Computed values

With MACE-MPA-0 (machine-learned potential), we obtain for a sheet of Hf4PtS8TeSe (remark: doubtful: the cell and its end members may not have kept one structure) an alloy formation energy referenced to the corresponding Hf4PtS8Se2 and Hf4PtS8Te2 sheets of -2.549 meV per atom.